{"compound": "(011) SmGdCrNiSi4 surface", "space_group": "Pmmn, #59", "method": "DFT (r2SCAN)", "E_surf [J m⁻²]": 1.49}
{"compound": "LiAsSe2", "space_group": "Cc", "system": "(100) surface", "method": "DFT (r2SCAN)", "remark": "may be polar", "E_surf [J m⁻²]": 0.19}
{"compound": "(11-20) Cs2Ga6Ge3Te14 surface", "space_group": "P-3m1, #164", "method": "r2SCAN+rVV10", "E_surf [J m⁻²]": 0.32}
{"compound": "D019 Fe3Ga", "space_group": "P63/mmc", "system": "(11-20) surface", "method": "DFT (r2SCAN)", "E_surf [J m⁻²]": 2.03}
{"compound": "(10-12) YAlB4 surface", "space_group": "P6/mmm, #191", "method": "DFT (r2SCAN)", "E_surf [J m⁻²]": 1.85}
{"compound": "BaSnGe", "space_group": "P-3m1", "system": "(0001) surface", "method": "DFT (r2SCAN)", "E_surf [J m⁻²]": 0.72}
{"compound": "strontium peroxide (SrO2)", "space_group": "I4/m, #87", "system": "(100) surface", "method": "DFT (r2SCAN)", "E_surf [J m⁻²]": 0.28}
{"compound": "(11-1) NiPdCl4 surface", "space_group": "P2/m, #10", "method": "r2SCAN+U", "E_surf [J m⁻²]": 0.22}
{"compound": "YMn3B2", "space_group": "P6/mmm", "system": "(20-21) surface", "method": "DFT (r2SCAN)", "E_surf [J m⁻²]": 2.03}
{"compound": "(111) B3 titanium nitride surface", "method": "DFT (r2SCAN)", "E_surf [J m⁻²]": 1.57}
{"compound": "(0001) Hf2Ni9Sn surface", "space_group": "P-3m1, #164", "system": "without spin polarization", "method": "DFT-PBEsol", "E_surf [J m⁻²]": 1.98}
{"compound": "BNO4", "space_group": "Cc", "system": "(010) surface", "method": "r2SCAN+rVV10", "remark": "perhaps lowered by a distortion", "E_surf [J m⁻²]": 0.18}
{"compound": "(01-11) V3CrGa2N2 surface", "space_group": "P3m1, #156", "method": "DFT (r2SCAN)", "E_surf [J m⁻²]": 1.74}
{"compound": "Ni2FeSbO6", "space_group": "R3", "system": "(0001) surface", "method": "r2SCAN+U", "E_surf [J m⁻²]": 1.30}
{"compound": "(112) Cr3Mn2 surface", "space_group": "I4/mmm, #139", "method": "r2SCAN+rVV10", "E_surf [J m⁻²]": 2.36}
{"compound": "GaSe", "space_group": "Pbca", "system": "(120) surface", "method": "r2SCAN+rVV10", "E_surf [J m⁻²]": 0.52}
{"compound": "(021) ZnThO3 surface", "space_group": "Pnma, #62", "method": "DFT (r2SCAN)", "E_surf [J m⁻²]": 1.23}
{"compound": "Ta4Mn5CoAl2", "space_group": "Amm2", "system": "(100) surface", "method": "DFT (r2SCAN)", "E_surf [J m⁻²]": 2.54}
{"compound": "(120) Ba6Bi2O11 surface", "space_group": "P1, #1", "method": "DFT (r2SCAN)", "remark": "may be polar", "E_surf [J m⁻²]": 0.77}
{"compound": "(110) Cs2Au2Sn surface", "space_group": "I41/amd, #141", "method": "DFT (r2SCAN)", "remark": "perhaps lowered by a distortion", "E_surf [J m⁻²]": 0.31}
{"compound": "Ti4CrFeC4H2", "space_group": "P4mm", "system": "(110) surface", "method": "DFT-PBEsol", "E_surf [J m⁻²]": 1.97}
{"compound": "(110) ordered Cd0.5Zn0.5S surface", "space_group": "Pmc21, #26", "method": "DFT (r2SCAN)", "E_surf [J m⁻²]": 0.43}
{"compound": "(10-10) Cr5Te6 surface", "space_group": "P-31m, #162", "method": "DFT (r2SCAN)", "E_surf [J m⁻²]": 0.49}
{"compound": "LaOsO4", "space_group": "Cmc21", "system": "(010) surface", "method": "DFT (r2SCAN)", "E_surf [J m⁻²]": 0.73}
{"compound": "LiZn2GaSe4", "space_group": "I-42m", "system": "(110) surface", "method": "r2SCAN+rVV10", "E_surf [J m⁻²]": 0.56}
{"compound": "(110) Y2ThFeC3 surface", "space_group": "P4/mmm, #123", "method": "DFT (r2SCAN)", "E_surf [J m⁻²]": 1.03}
{"compound": "(130) SrNi5P3 surface", "space_group": "Cmcm, #63", "system": "without spin polarization", "method": "DFT (r2SCAN)", "E_surf [J m⁻²]": 1.31}
{"compound": "CuPt-ordered Ga2SbAs", "space_group": "R3m", "system": "(11-20) surface", "method": "r2SCAN+rVV10", "E_surf [J m⁻²]": 0.68}
{"compound": "BaSe2S", "space_group": "Cmm2", "system": "(130) surface", "method": "r2SCAN+rVV10", "E_surf [J m⁻²]": 0.56}
{"compound": "Zr4IrSi4", "space_group": "C2/m", "system": "(001) surface", "method": "DFT (r2SCAN)", "E_surf [J m⁻²]": 1.87}
{"compound": "(31-1) Ti2Mn3Al surface", "space_group": "C2/m, #12", "method": "DFT (r2SCAN)", "E_surf [J m⁻²]": 1.95}
{"compound": "(110) CuZn surface", "space_group": "P213, #198", "method": "DFT (r2SCAN)", "E_surf [J m⁻²]": 1.38}